Computed values

Task: estimate the r2SCAN+U result for monoclinic KCoMn2O6 [C2/m, no. 12].
Answer: free path beyond which half of the heat is carried at 300 K by the Boltzmann equation in r2SCAN+U 28.4 nm and share of the heat-carrying phonons' scattering that is by four-phonon collisions at 300 K by the Boltzmann equation in r2SCAN+U 9.8 %